Simulation summary

[BEEF-vdW] SnH₃BCl₅NSi in P2₁/m: calculated band gap = 5.0 eV
[hybrid DFT (HSE06)] CdInAlSe₄ in I4̄: calculated band gap = 2.4 eV
[TM] FeNi₃B₄ in Pmm2: density of states within about 0.2 eV of the Fermi level = 0.324 states/eV per atom, spin polarisation near the Fermi level = -3.11 %, largest spin moment on one atom = 1.312 μB
[DFT (r2SCAN)] In₆AlAs₂P₅ in Cm: density = 4.724 g/cm³, mean distance to the nearest neighbour = 2.521 Å, lattice constant a = 13.84 Å, lattice constant b = 4.166 Å, lattice constant c = 12.51 Å, β of the conventional cell = 95.72 °
[EAM (force field)] Ta₃W in Immm: volume = 17 Å³ per atom
[vdW-DF-C09] TiRu₆Al in Pmm2: density of states within about 0.2 eV of the Fermi level = 0.973 states/eV per atom
[r2SCAN+D3(BJ)] Re₃S₅Se in P3m1 (remark: doubtful): formation energy = -0.3 eV per atom
[SevenNet-0 (machine-learned potential)] PbFI, sheet, +1% uniaxial strain in its plane, at right angles to a shortest lattice vector: energy relative to the unstrained cell = 0.334 meV/atom, uniaxial stress, positive in tension = 0.357 N/m
[rVV10] C₂₃H₁₂F₃NO₆Se₄ in P1̄: formation energy = -0.3 eV per atom
[hybrid DFT (HSE06)] HgCdZn₂TeSe₃ in Pm: mean distance from the Hg site to its 4 nearest neighbours = 2.690 Å
[BEEF-vdW] CsMnFeO₆ in P3̄1m (remark: not the ground state; doubtful): net magnetic moment = 0.4 μB per atom
[DFT (r2SCAN)] Zr₃Se in Cmcm: longest distance from Se to its first shell of neighbours = 2.945 Å